DFT results

* Mo1 Se3 Te1 Zr1 (P3m1, #156), +3% shear strain between [1-100] and [0001]: r²SCAN+rVV10 average nearest-neighbor distance 2.647 Å, shortest Zr–neighbor distance in the first coordination shell 2.666 Å, longest Zr bond length in the first coordination shell 2.684 Å
* RuIn3 (P42/mnm), +3.6% shear strain between [001] and [110]: r²SCAN average nearest-neighbor distance 2.669 Å, shortest Ru–neighbor distance in the first coordination shell 2.652 Å, longest Ru bond length in the first coordination shell 3.101 Å
* Cd4 Mg1 S2 Se3 (Imm2, #44), +3% biaxial strain in the (001) plane, other dimensions held: r²SCAN average nearest-neighbor distance 2.622 Å, shortest Cd–neighbor distance in the first coordination shell 2.608 Å, longest Cd bond length in the first coordination shell 2.698 Å
* Rb2ThAu2Te4 (rubidium thorium gold telluride) (C2/m, #12): PBEsol average nearest-neighbor distance 2.968 Å, unit-cell parameter b 4.570 Å
* Ga1 La4 P1 S2 (P2/m, #10), on the lattice of Y4GaPS2: r²SCAN average nearest-neighbor distance 2.816 Å, mean distance between the lanthanum site and the 6 closest atoms 2.838 Å
* PtCu2Al intermetallic (I-4m2, #119), on the lattice of PtNi2Al: PBEsol average nearest-neighbor distance 2.568 Å, mean distance between the copper site and the 12 closest atoms 2.589 Å
* Ge1 Si4 Sn1 (I-4m2, #119), -2.25% biaxial strain in the (001) plane, other dimensions held: r²SCAN average nearest-neighbor distance 2.380 Å, shortest Sn–neighbor distance in the first coordination shell 2.521 Å, longest Sn bond length in the first coordination shell 2.521 Å
* Ge1 Sc2 Se1 (P6_3/mmc, #194), on the lattice of Sc2GeTe: r²SCAN average nearest-neighbor distance 2.819 Å, mean distance between the selenium site and the 6 closest atoms 2.953 Å
* vacancy-ordered double perovskite Rb2TeBr6 (Fm-3m, #225), on the lattice of Cs2TeBr6: r²SCAN average nearest-neighbor distance 2.986 Å, mean distance between the rubidium site and the 12 closest atoms 3.911 Å
* Mg1 Rb2 S1 Te2 Zn1 (Cm, #8), on the lattice of K2MgZnSTe2: r²SCAN average nearest-neighbor distance 2.684 Å, mean distance between the rubidium site and the 2 closest atoms 3.213 Å
* Cd2 S2 Se3 Zn3 (R3m, #160), +2% biaxial strain in the (11-20) plane, other dimensions held: HSE06 average nearest-neighbor distance 2.487 Å, shortest Cd–neighbor distance in the first coordination shell 2.552 Å, longest Cd bond length in the first coordination shell 2.687 Å
* B1 Te1 (Fmm2, #42), on the lattice of BSe: r²SCAN+D3(BJ) average nearest-neighbor distance 1.912 Å, mean distance between the tellurium site and the 3 closest atoms 2.166 Å